Computed values

| formula | space group | method | average volume per atom [Å^3/atom] |
|---|---|---|---|
| FeGaGe | F-43m | vdW-DF3-opt2 | 14.8 |
| ScGaO<sub>3</sub> | R-3c | r2SCAN meta-GGA | 10.3 |